Crystal & Space group & System & Method & Remark & Result \\
\hline
MgPb2SnSe2S2 & P2_1/m & - & DFT (PBEsol) & - & average volume per atom 24.6 A^3/atom \\
W-Ir-Al compound WIr2Al8 & Immm & - & DFT (PBEsol) & - & bulk modulus B 159 GPa \\
Cu3Au-type TiIr3 & - & Lu_Ti, 1 out of 8 & SCAN & doubtful: it includes the strain energy of another functional's geometry & energy of substitution 1.52 eV \\
La9In3O2 & P-3m1 & neutral O vacancy, 28-atom cell & DFT (r2SCAN) & - & electronic density of states near the Fermi level (within about 0.4 eV) 0.980 states/eV per atom \\
TiZr2TaSe8 (titanium zirconium tantalum selenide) & C2/m & Br_Se (site 1 of 4), 1 out of 16 & optB88-vdW & - & electronic density of states near the Fermi level (within about 0.4 eV) 0.361 states/eV per atom \\
ordered In0.625Ga0.375Te & I4/mmm & - & DFT (r2SCAN) & - & a-axis length 8.661 Å; unit-cell parameter c 12.15 Å \\
Ti8Si2C3N & Cm & - & hybrid DFT (HSE06) & - & electronic density of states near the Fermi level (within about 0.4 eV) 0.322 states/eV per atom; ΔE_mix vs. Cmcm Ti4SiN2 and Cmcm Ti4SiC2 -7.910 meV/atom \\
Ti3Ir2In3 & P-62m & (10-10) surface, 19.0 Å film & DFT (PBEsol) & - & electronic density of states near the Fermi level (within about 0.2 eV) 0.571 states/eV per atom \\
Sc-Fe-Ga compound Sc4FeGa & C2/c & - & DFT (r2SCAN) & - & calculated energy gap 0.00 eV \\
Hf2Ni2AlAs (hafnium nickel aluminum arsenide) & I-42d & - & DFT (PBEsol) & - & calculated energy gap 0.43 eV \\
Sr2YCu3O6 (strontium yttrium copper oxide) & P4/mmm & - & DFT (PBEsol) & - & elastic stiffness coefficient c33 178.0 GPa; elastic stiffness coefficient c44 21.69 GPa; Hill-averaged Poisson ratio 0.329; longitudinal wave velocity of the polycrystalline aggregate 5.655 km s⁻¹; polycrystalline transverse sound velocity 2.855 km s⁻¹; Debye temperature from elastic constants 400.3 K \\
Ca-La-Co-Bi compound CaLa2CoBi & P2/m & Ba_La, 1 out of 12 & DFT (r2SCAN) & - & energy of substitution 0.64 eV \\